DFT results

Calculations on TiSi₂C₃ in P3m1 with SCAN yield a hole mass (harmonic mean over directions) of 0.771 m_e. With DFT-HSE06, we obtain for Ba₄Zn₃HgAs₄ in P1 a volume of 29.3 Å³/atom.